PBE gives Ti2NbAl intermetallic [Fm-3m] a D_calc of 5.31 g/cm3, a formation energy with respect to competing phases of 55 meV per atom, a cohesive energy of the solid of 5.47 eV/atom and a density of states at the Fermi energy of 0.92 per eV per atom.
PBE gives Ni3Ga7 intermetallic [Im-3m] a D_calc of 7.23 g/cm3, a formation energy with respect to competing phases of -18 meV per atom, a cohesive energy of the solid of 3.59 eV/atom and a density of states at the Fermi energy of 0.23 per eV per atom.
r²SCAN gives K2Ni2VS4 (potassium nickel vanadium sulfide) [P42/mcm] a D_calc of 3.44 g/cm3, a formation energy with respect to competing phases of -28 meV per atom, a cohesive energy of the solid of 4.14 eV/atom and a density of states at the Fermi energy of 0.48 per eV per atom.
r²SCAN predicts that ScPtGe (scandium platinum germanide) [F-43m] has a D_calc of 8.94 g/cm3, a cohesive energy of the solid of 5.57 eV/atom and a density of states at the Fermi energy of 0.846 per eV per atom.